First-principles data

With r2SCAN+rVV10, we obtain for PtSiS (Pca21) a cell volume per atom of 16.2 Å³/atom. Calculations on BaSc₂Zr₃C₅ (C2/m, no. 12) with DFT (r2SCAN) yield a cell volume per atom of 18.7 Å³/atom.